Calculations on an O adlayer on a monolayer Al film atop Ag on the Au(111) substrate with r2SCAN (VASP) yield a O adsorption energy at 1/4 ML of -4.34 eV and a upright O vibration at 1/4 ML of 416 cm⁻¹.
With the mean of r2SCAN and BEEF-vdW, we obtain for oxygen on a monolayer of Rh on Ir on Rh(111) at +2% strain a O adsorption energy at 1/4 ML of -1.99 eV and an energy of swapping the top two layers under oxygen of 0.24 eV/atom.
Calculations on atomic oxygen on a -4.5% strained Al(111) surface with PET-MAD (a learned potential) yield a O adsorption energy at 1/4 ML of -5.35 eV, a O adsorption energy from 1/4 to 1/2 ML of -5.36 eV, a O adsorption energy from 1/2 to 1 ML of -5.56 eV and a upright O vibration at 1/4 ML of 443 cm⁻¹.
With r2SCAN (our DFT code, cutoff ev: 600, free layers: 2, k points: 12, layers: 4), we obtain for atomic oxygen on a +2.4% strained Pt(111) surface a O adsorption energy at 1/4 ML of -1.47 eV.
Calculations on atomic oxygen on a -2% strained Ag(111) surface with r2SCAN (VASP, free layers: 3, k points: 16, layers: 7) yield a O adsorption energy at 1/4 ML of -0.56 eV and a change in work function at 1/4 ML of 1.28 eV.
Calculations on atomic oxygen on a +6.5% strained Re(0001) surface with HSE06 (VASP, free layers: 3, k points: 12, layers: 6) yield a O adsorption energy at 1/4 ML of -4.02 eV and a change in work function at 1/4 ML of 0.12 eV.
Calculations on oxygen adsorbed on a single atomic layer of platinum on ruthenium (0001) subjected to +5.5% strain with the mean of r2SCAN and BEEF-vdW yield a O adsorption energy at 1/4 ML of -0.79 eV, a upright O vibration at 1/4 ML of 390 cm⁻¹ and an energy of swapping the top two layers under oxygen of -0.19 eV/atom.
Calculations on O/Ir/Ir/Pd(111) at +0.6% strain with r2SCAN (VASP, free layers: 2, k points: 18, layers: 4) yield a O adsorption energy at 1/4 ML of -1.86 eV.
Calculations on O on Ni/Co/Ni(111) (ε = +2%) with r2SCAN (VASP, free layers: 2, k points: 18, layers: 4) yield a O adsorption energy at 1/4 ML of -2.40 eV and a change in work function at 1/4 ML of 0.89 eV.
With the mean of r2SCAN and BEEF-vdW, we obtain for O/Au(111) a O adsorption energy at 1/4 ML of -0.05 eV, a O adsorption energy from 1/4 to 1/2 ML of 0.66 eV, a O adsorption energy from 1/2 to 1 ML of 1.78 eV, a change in work function at 1/4 ML of 0.66 eV, a upright O vibration at 1/4 ML of 366 cm⁻¹ and an energy of swapping the top two layers under oxygen of 0.00 eV/atom.
Calculations on O on Ir/Ru/Ir(111) (ε = +2%) with r2SCAN (VASP, free layers: 2, k points: 12, layers: 4, spin orbit: False) yield a O adsorption energy at 1/4 ML of -1.82 eV and a upright O vibration at 1/4 ML of 483 cm⁻¹.
With the mean of r2SCAN and BEEF-vdW, we obtain for atomic oxygen on a -2% strained Mo(110) surface a O adsorption energy at 1/4 ML of -4.22 eV, a O adsorption energy from 1/4 to 1/2 ML of -3.86 eV, a O adsorption energy from 1/2 to 1 ML of -3.30 eV, a change in work function at 1/4 ML of 0.05 eV and an energy of swapping the top two layers under oxygen of 0.00 eV/atom.
Calculations on an O adlayer on a monolayer Tc film atop Pt on the Pd(111) substrate with the mean of r2SCAN and BEEF-vdW yield a O adsorption energy at 1/4 ML of -3.83 eV, a O adsorption energy from 1/4 to 1/2 ML of -3.39 eV, a O adsorption energy from 1/2 to 1 ML of -3.03 eV, a change in work function at 1/4 ML of -0.04 eV, a upright O vibration at 1/4 ML of 469 cm⁻¹ and an energy of swapping the top two layers under oxygen of 0.92 eV/atom.
With RPA (VASP, layers: 4), we obtain for atomic oxygen on a -1.3% strained Fe(110) surface a O adsorption energy at 1/4 ML of -3.13 eV.
Calculations on O on a monolayer Tc skin over a Cu interlayer on Tc(0001) with HSE06 (VASP, free layers: 3, layers: 6) yield a O adsorption energy at 1/4 ML of -3.66 eV and a change in work function at 1/4 ML of -0.14 eV.
With BEEF-vdW (VASP, free layers: 2, k points: 12, layers: 4), we obtain for O adsorbed on monolayer Al on Mo(110) a O adsorption energy at 1/4 ML of -4.28 eV and a upright O vibration at 1/4 ML of 437 cm⁻¹.
Calculations on an O adlayer on a monolayer Tc film atop Ru on the Ir(111) substrate with the mean of r2SCAN and BEEF-vdW yield a O adsorption energy at 1/4 ML of -3.82 eV, a O adsorption energy from 1/4 to 1/2 ML of -3.48 eV, a O adsorption energy from 1/2 to 1 ML of -3.01 eV, a change in work function at 1/4 ML of 0.13 eV, a upright O vibration at 1/4 ML of 510 cm⁻¹ and an energy of swapping the top two layers under oxygen of 0.14 eV/atom.
With RPA (VASP), we obtain for oxygen on a monolayer of Tc on Ir on Mo(110) at -3% strain a O adsorption energy at 1/4 ML of -4.82 eV.
Calculations on oxygen on a monolayer of Mo on Ag on Au(111) with BEEF-vdW (Quantum ESPRESSO, free layers: 2, k points: 12, layers: 4) yield a O adsorption energy at 1/4 ML of -4.73 eV.
With RPA (VASP, free layers: 2, k points: 12, layers: 4), we obtain for atomic oxygen on a +0.6% strained Pd(111) surface a O adsorption energy at 1/4 ML of -1.35 eV and a O adsorption energy from 1/4 to 1/2 ML of -0.65 eV.
Calculations on oxygen on a monolayer of Re on Pt(111) at -3.7% strain with r2SCAN (VASP, free layers: 2, k points: 12, layers: 4, spin orbit: False) yield a O adsorption energy at 1/4 ML of -3.25 eV and a upright O vibration at 1/4 ML of 572 cm⁻¹.
With the mean of r2SCAN and BEEF-vdW, we obtain for oxygen adsorbed on a single atomic layer of ruthenium on rhodium (111) subjected to +8.5% strain a O adsorption energy at 1/4 ML of -3.46 eV, a upright O vibration at 1/4 ML of 386 cm⁻¹ and an energy of swapping the top two layers under oxygen of 0.041 eV/atom.
Calculations on O/Ru(0001) with r2SCAN (VASP, free layers: 2, k points: 12, layers: 6, spin orbit: False) yield a O adsorption energy at 1/4 ML of -3.16 eV and a upright O vibration at 1/4 ML of 495 cm⁻¹.
With the mean of r2SCAN and BEEF-vdW, we obtain for O adsorbed on monolayer Zn on Re(0001) a O adsorption energy at 1/4 ML of -1.98 eV, a O adsorption energy from 1/4 to 1/2 ML of -1.64 eV, a O adsorption energy from 1/2 to 1 ML of 0.25 eV, a change in work function at 1/4 ML of 0.68 eV, a upright O vibration at 1/4 ML of 389 cm⁻¹ and an energy of swapping the top two layers under oxygen of 0.35 eV/atom.